Computed values

- Pb3HgTe4 (lead mercury telluride) (#1): AM05 (remark: doubtful: it includes the strain energy of another functional's geometry) energy of formation -0.29 eV/atom